Simulation summary

r2SCAN+U predicts that triclinic V2LaCaO6 (P-1) has a volume of 11 Å³/atom.
GGA-PBE gives orthorhombic SnCs2Te3 (Cmcm) a volume of 54 Å³/atom.
r²SCAN predicts that CsTaF6 (Fm-3m) has an energy of formation of -3.5 eV/atom.
GGA-PBE gives triclinic Mn5Ni2O12 (P-1) an energy of formation of -1.5 eV/atom.
r²SCAN gives orthorhombic RbH2AsO4 (Fdd2) a volume of 14 Å³/atom.
r2SCAN+U predicts that monoclinic FePO4 has a shear modulus of 30 GPa and a Young's modulus of 78 GPa.
r2SCAN+U predicts that BaLaCrTiO6 (F-43m) has a largest atomic moment of 2.36 μB, a magnetisation of 0.00 T and a lead of parallel spins over the best other order of -21 meV per magnetic atom.
rev-vdW-DF2 gives orthorhombic Tl2GeBr4Cl2 (Imm2) a density of 5.63 g/cm³ and an energy above competing phases of 22 meV/atom.
r2SCAN+rVV10 gives orthorhombic AuPdRbS2 (Fddd) (spin-restricted) a volume of 25 Å³/atom.
r²SCAN gives hexagonal Al3Hf4 (P6/mmm) (spin-restricted) a density of 9.90 g/cm³, a cohesive energy of 5.62 eV/atom and a states at Fermi level of 0.331 per eV per atom. Experimentally, Al3Hf4 (P6/mmm) has a density of 9.844 g/cm³ (X-ray).
optB86b-vdW predicts that RbSbO3 (R-3) has a density of 5.06 g/cm³.
r²SCAN predicts that ThZrO4 (P4/mmm) has a net moment of 0.0 μB/atom.
r2SCAN+rVV10 predicts that rhombohedral Cr2CdTe4 (R-3m) has an energy of formation of -0.4 eV/atom.
HSE gives MnBr2 (Pnnm) a narrowing of the HSE06 gap on aligning the spins of 0.32 eV and a HSE06 gap with parallel spins of 3.70 eV.
r²SCAN gives monoclinic GaZn2IrNb2 (C2/m) a density of 10.61 g/cm³, an energy above competing phases of 47 meV/atom, a cohesive energy of 4.64 eV/atom and a states at Fermi level of 0.70 per eV per atom.
r2SCAN+rVV10 gives tetragonal Hf3Te2 (I4/mmm) a volume of 25 Å³/atom.
GGA-PBE gives orthorhombic SnMgCa (Pnma) a shear modulus of 29 GPa and a Young's modulus of 71 GPa.
r²SCAN gives Mn5Ge3N8 (P2221) an energy of formation of -0.4 eV/atom.
r²SCAN predicts that K2Ta3Se9 (Cm) (no spin) has a volume of 29 Å³/atom.
HSE predicts that NaLu2AuTe4 (R3m) has a calculated band gap of 1.6 eV.
r2SCAN+rVV10 predicts that orthorhombic KC8Br (Cmmm) has an energy of formation of -0.4 eV/atom.
r²SCAN gives tetragonal BiKCs2F6 (I4/m) an energy of formation of -2.9 eV/atom.
r²SCAN gives hexagonal Al3CuNi2Hf3 (P-62m) a shear modulus of 57 GPa and a Young's modulus of 151 GPa.
GGA-PBE predicts that CaBrCl (P21/c) has a calculated least direct gap of 4.77 eV.